Ag2MnSnS4 (I-4), Bi substituting for Sn, 1 in 4
functional: HSE
computed largest spacing between adjacent energy levels near the Fermi level: 0.853 eV
computed energy of the lowest unoccupied state relative to the highest occupied state: 0.479 eV
total magnetic moment per cell: 1 Bohr magnetons
maximum local spin moment: 4.419 Bohr magnetons
expt.: undoped Ag2MnSnS4 (monoclinic): band gap = 2.0 eV

CuZr$_{4}$Mg (P4/mmm, No. 123), gold replacing magnesium, site fraction 1/4
functional: BLYP
DOS near E$_{F}$ (about ±0.4 eV): 0.901 states/eV per atom

B2 NiAl (Pm-3m), Pd substituting for Al, 1 in 16
functional: TM
DOS near E$_{F}$ (about ±0.4 eV): 0.469 states/eV per atom

Zr6MoW3 (Amm2)
functional: HSE
remark: doubtful: it includes the strain energy of another functional's geometry
enthalpy of mixing ΔH$_{mix}$ from the I4/mmm end members Zr$_{3}$W$_{2}$ and Zr$_{3}$Mo$_{2}$: 0.155 meV/atom

B2 AlIr, vanadium replacing iridium, site fraction 1/16
functional: MS-B86bl
remark: doubtful: it includes the strain energy of another functional's geometry
ΔE$_{sub}$: 1.05 eV

Pd$_{2}$ScLa(110) slab (P4/mmm, No. 123), 11.9 Å slab
functional: WC
remark: doubtful: it includes the strain energy of another functional's geometry
γ$_{surf}$: 1.02 J/m2

MoHf$_{2}$O$_{6}$ (C2/m, No. 12)
functional: PBEsol+U
remark: doubtful: the cell's symmetry or starting geometry may have kept it from a lower structure
computed largest spacing between adjacent energy levels near the Fermi level: 0.337 eV
computed energy of the lowest unoccupied state relative to the highest occupied state: 0.000 eV

Al$_{2}$CuRu(110) slab (Fm-3m, No. 225), 10.5 Å slab
functional: r²SCAN
average nearest-neighbour interatomic distance: 2.525 Å
slab thickness between the outermost nuclei: 8.504 Å
minimum interatomic distance: 2.480 Å